First-principles data

When monoclinic Cu$_2$GeSe$_3$(010) grown on tetragonal CuInS$_2$(110) is calculated with r2SCAN+rVV10 with HSE06 band edges, the E$_v$(Cu$_2$GeSe$_3$) - E$_v$(CuInS$_2$) is 0.739 eV and the E$_c$(Cu$_2$GeSe$_3$) - E$_c$(CuInS$_2$) is 0.0343 eV.
We ran r2SCAN+rVV10 with HSE06 band edges on cubic Mg$_2$GeO$_4$(111) grown on hexagonal WSe$_2$(0001) and found that its E$_v$(Mg$_2$GeO$_4$) - E$_v$(WSe$_2$) is -4.52 eV and its E$_c$(Mg$_2$GeO$_4$) - E$_c$(WSe$_2$) is -0.691 eV.
We ran r2SCAN+rVV10 with HSE06 band edges on hexagonal AgCoO$_2$(10-10) grown on tetragonal CuGaSe$_2$(101) and found that its E$_v$(AgCoO$_2$) - E$_v$(CuGaSe$_2$) is -1.45 eV and its E$_c$(AgCoO$_2$) - E$_c$(CuGaSe$_2$) is -0.0138 eV.
When cubic Na$_2$Te(110) grown on cubic Ca$_3$BiN(110) is calculated with r2SCAN+rVV10 with HSE06 band edges, the E$_v$(Na$_2$Te) - E$_v$(Ca$_3$BiN) is -2.34 eV and the E$_c$(Na$_2$Te) - E$_c$(Ca$_3$BiN) is -0.325 eV.
When monoclinic LaTaO$_4$(100) grown on cubic VFeSb(110) is calculated with r2SCAN+rVV10 with HSE06 band edges, the E$_v$(LaTaO$_4$) - E$_v$(VFeSb) is -3.65 eV and the E$_c$(LaTaO$_4$) - E$_c$(VFeSb) is -0.0997 eV.
When SiC(110) (F-43m) grown on cubic GaSb(110) is calculated with r2SCAN+rVV10 with HSE06 band edges, the E$_v$(SiC) - E$_v$(GaSb) is -1.35 eV and the E$_c$(SiC) - E$_c$(GaSb) is 0.261 eV.
We ran r2SCAN+rVV10 with HSE06 band edges on Fdd2 Ag2O3(110) on P63/m Si3N4(10-10) and found that its E$_v$(Ag$_2$O$_3$) - E$_v$(Si$_3$N$_4$) is 0.222 eV and its E$_c$(Ag$_2$O$_3$) - E$_c$(Si$_3$N$_4$) is -3.87 eV.
When Pm-3m SrTiO3(110) on Fdd2 Au2O3(010) is calculated with r2SCAN+rVV10 with HSE06 band edges, the E$_v$(SrTiO$_3$) - E$_v$(Au$_2$O$_3$) is -0.536 eV and the E$_c$(SrTiO$_3$) - E$_c$(Au$_2$O$_3$) is 0.299 eV.